Calculated properties

We ran r2SCAN+rVV10 on an isolated Mn solute atom in tetragonal Hf₃Te₂ (I4/mmm) (remark: it replaces Hf) and found that its heat of solution at saturation is 0.96 eV, its change of volume is -0.5 Å³ per solute atom and its solute moment is 4.0 μB.
We ran r2SCAN on an isolated Se solute atom in tetragonal SrNiSn₃ (I4mm) (remark: it replaces Sn) and found that its heat of solution at saturation is 1.83 eV and its change of volume is -0.3 Å³ per solute atom.
We ran r2SCAN+rVV10 on an isolated Mo solute atom in tetragonal indium bismuthide (InBi) (P4/nmm) (remark: it replaces In) and found that its heat of solution at saturation is 2.62 eV, its change of volume is -4.8 Å³ per solute atom and its solute moment is 2.0 μB.
We ran r2SCAN on a dilute Y solute in Mn3Sn2 (Pnma) (remark: it replaces Mn) and found that its heat of solution at saturation is 1.76 eV, its change of volume is 26.3 Å³ per solute atom and its solute moment is -0.1 μB.
When a dilute B solute on O's site in Sr2Bi2Ti2OF2 (I4/mmm) is calculated with r2SCAN, the heat of solution at saturation is 1.96 eV and the change of volume is 10.3 Å³ per solute atom.
We ran r2SCAN on a dilute B solute on Si's site in orthorhombic MnCoSi (Pnma) and found that its heat of solution at saturation is 0.95 eV, its change of volume is -7.9 Å³ per solute atom and its solute moment is -0.2 μB.
We ran r2SCAN on a dilute Cr solute in SrRuO3 (I4/mcm) (remark: it replaces Ru) and found that its heat of solution at saturation is 0.18 eV, its change of volume is -3.9 Å³ per solute atom and its solute moment is -2.2 μB.
When an isolated Al solute atom in cubic TiW (Fd3̄m) is calculated with r2SCAN (remark: it replaces Ti), the heat of solution at saturation is 0.52 eV and the change of volume is -1.8 Å³ per solute atom.
When an isolated La solute atom in orthorhombic TiBi₂ (Fddd) is calculated with r2SCAN (remark: it replaces Ti), the heat of solution at saturation is 2.08 eV and the change of volume is 30.6 Å³ per solute atom.
When an isolated Fe solute atom in orthorhombic HfCoSi (Pnma) is calculated with r2SCAN (remark: it replaces Co), the heat of solution at saturation is 0.19 eV, the change of volume is 0.6 Å³ per solute atom and the solute moment is 1.5 μB.
We ran r2SCAN on an isolated Pt solute atom in Heusler MgPd₂Sb (remark: it replaces Pd) and found that its heat of solution at saturation is 0.51 eV and its change of volume is 0.7 Å³ per solute atom.
When a dilute Sn solute in Ti8CN7 (Fm-3m) is calculated with r2SCAN (remark: it replaces Ti), the heat of solution at saturation is 4.59 eV and the change of volume is 6.5 Å³ per solute atom.
We ran r2SCAN on a dilute Hf solute in Zr3V3C (Fd-3m) (remark: it replaces Zr) and found that its heat of solution at saturation is 0.02 eV and its change of volume is 0.5 Å³ per solute atom.
We ran r2SCAN on an isolated P solute atom in orthorhombic copper germanium selenide (remark: it replaces Se) and found that its heat of solution at saturation is -0.06 eV and its change of volume is -9.2 Å³ per solute atom.
When an isolated Al solute atom in hexagonal Yb₅Pb₃ (P6₃/mcm) is calculated with r2SCAN (remark: it replaces Pb), the heat of solution at saturation is 0.98 eV and the change of volume is -5.4 Å³ per solute atom.
We ran r2SCAN on an isolated Ru solute atom in rhombohedral Eu₂Mn₅Al₁₂ (R3̄m) (remark: it replaces Mn) and found that its heat of solution at saturation is 0.33 eV and its change of volume is 0.6 Å³ per solute atom.
We ran r2SCAN on an isolated S solute atom in tetragonal NiPdGe (P4/nmm) (remark: it replaces Ge) and found that its heat of solution at saturation is 0.96 eV and its change of volume is 0.4 Å³ per solute atom.
We ran r2SCAN on a dilute Sb solute in C54 TiSi2 (Fddd) (remark: it replaces Si) and found that its heat of solution at saturation is 1.10 eV and its change of volume is 9.8 Å³ per solute atom.
We ran r2SCAN on an isolated Co solute atom in tetragonal La₂BiO₂ (I4/mmm) (remark: it replaces Bi) and found that its heat of solution at saturation is 1.59 eV, its change of volume is -3.1 Å³ per solute atom and its solute moment is 2.0 μB.
When an isolated La solute atom in tetragonal ErCu₄Al₈ (I4/mmm) is calculated with r2SCAN (remark: it replaces Er), the heat of solution at saturation is 0.31 eV and the change of volume is 8.2 Å³ per solute atom.
We ran r2SCAN on an isolated Cu solute atom in tetragonal Hf₂Ga (I4/mcm) (remark: it replaces Ga) and found that its heat of solution at saturation is 0.43 eV and its change of volume is -3.0 Å³ per solute atom.
When a dilute Sb solute in Sr11In7 (Fm-3m) is calculated with r2SCAN (remark: it replaces In), the heat of solution at saturation is 0.13 eV and the change of volume is -13.5 Å³ per solute atom.
We ran r2SCAN on an isolated Sb solute atom in eta-Mo₃Fe₃N (Fd3̄m) (remark: it replaces Fe) and found that its heat of solution at saturation is 0.24 eV and its change of volume is 6.7 Å³ per solute atom.
We ran r2SCAN on dilute Nb(Zr) in rock-salt zirconium nitride (Fm3̄m) and found that its heat of solution at saturation is 0.38 eV and its change of volume is -2.7 Å³ per solute atom.
When an isolated Cu solute atom in hexagonal Ca₅Ir₃O₁₂ (P6̄2m) is calculated with r2SCAN (remark: it replaces Ir), the heat of solution at saturation is 0.54 eV, the change of volume is 0.1 Å³ per solute atom and the solute moment is -0.2 μB.
We ran r2SCAN on a dilute Ti solute in B2 NiAl (Pm-3m) (remark: it replaces Al) and found that its heat of solution at saturation is 0.19 eV and its change of volume is 3.5 Å³ per solute atom.
We ran r2SCAN on an isolated Nb solute atom in tetragonal CaLa₂Mg₃ (P4/mmm) (remark: it replaces Mg) and found that its heat of solution at saturation is 1.18 eV, its change of volume is -7.4 Å³ per solute atom and its solute moment is 2.1 μB.
We ran r2SCAN on a dilute B solute on Si's site in Zr6Co16Si7 (Fm-3m) and found that its heat of solution at saturation is 1.27 eV and its change of volume is -6.0 Å³ per solute atom.
When dilute Sc(Ti) in rock-salt titanium carbide is calculated with r2SCAN, the heat of solution at saturation is 0.56 eV and the change of volume is 4.3 Å³ per solute atom.
When an isolated Fe solute atom in L12 titanium trialuminide is calculated with r2SCAN (remark: it replaces Al), the heat of solution at saturation is -0.31 eV, the change of volume is -5.0 Å³ per solute atom and the solute moment is 2.5 μB.
We ran r2SCAN on an isolated Cr solute atom in orthorhombic LaAsS (Pnma) (remark: it replaces As) and found that its heat of solution at saturation is 1.65 eV, its change of volume is 3.6 Å³ per solute atom and its solute moment is 3.9 μB.
When an isolated Ga solute atom in A15 Mo₃Ge is calculated with r2SCAN (remark: it replaces Ge), the heat of solution at saturation is -0.01 eV and the change of volume is 0.1 Å³ per solute atom.